{"formula": "AgCuInGaSe4", "sg": "I-4", "case": "Zn substituting for In, 1 in 4", "xc": "HSE06 hybrid DFT", "remark": "doubtful: it includes the strain energy of another functional's geometry", "energy of substitution [eV]": 0.75}